Simulation summary

Calculations on La12Sc8Al11BO48 (I-4) with HSE06 yield a calculated smallest direct gap of 4.99 eV, a calculated band gap with SOC of 4.98 eV, a ρ of 5.08 g/cm³ and an E_compound − E_competing phases of 30 meV atom⁻¹.
Calculations on HgTe (Pnnm) with HSE06 yield a calculated smallest direct gap of 0.91 eV and a calculated band gap with SOC of 0.57 eV. When HgTe (F-43m) is measured, the band gap is 0.0 eV (300 K). When HgTe (phase not stated) is measured, the band gap is 0.0 eV (zero-gap material).
With r²SCAN+rVV10, we obtain for Nb2PdSe6 (P21/c) a ρ of 6.16 g/cm³, an E_compound − E_competing phases of 14 meV atom⁻¹, an E_coh of 4.60 eV per atom and an electronic DOS g(EF) of 0.17 per eV per atom.
With r²SCAN, we obtain for the (100) surface plane of Ba2BiV2O7(PO4) (P21/c) (remark: perhaps lowered by a distortion) a specific surface energy of 0.5 J m⁻².
With QSGW, we obtain for As4Se3S3 (Cm) a calculated VBM–CBM gap of 1.5 eV. In experiments on As4Se3S3 (amorphous), the optical gap is 2.0 eV.
Calculations on TaMnCo2 (Fm-3m) with r²SCAN yield a modulus of elasticity in shear of 102 GPa and a Young's modulus of 263 GPa.
Calculations on MnScTi2O6 (R3) with r²SCAN (remark: the magnetic order is undecided) yield a net spin moment of 0.0 Bohr magnetons per atom.
Calculations on CuCrO4 (P-1) with r²SCAN+U+rVV10 yield a max. atomic moment of 0.71 Bohr magnetons, a μ_0M_s of 0.00 T and a ferromagnetic stabilization energy relative to the lowest competing magnetic order of -4 meV per magnetic atom.
Calculations on LiSr23Zr4O32 (Cm) with PBE0 yield a ρ of 4.65 g/cm³ and an E_compound − E_competing phases of 49 meV atom⁻¹.
Calculations on K2TaWO6 (Fm-3m) with r²SCAN yield a ρ of 7.23 g/cm³, an E_compound − E_competing phases of 14 meV atom⁻¹, an E_coh of 6.08 eV per atom and an electronic DOS g(EF) of 0.17 per eV per atom.
With r²SCAN, we obtain for BeGa2O4 (Fd-3m) a mean atomic volume of 9 Å³ per atom.
With r²SCAN, we obtain for Ti7N8 (P4/mmm) a ρ of 4.94 g/cm³, an E_coh of 6.48 eV per atom and an electronic DOS g(EF) of 0.346 per eV per atom.